DFT results

Sr₃Al₃SiGeNbO₁₄ (space group #143) by HSE06 (remark: doubtful: it includes the strain energy of another functional's geometry) → ΔH_mix relative to Sr₃Al₃Ge₂NbO₁₄ (P321) and Sr₃Al₃Si₂NbO₁₄ (P321) -0.008 meV per atom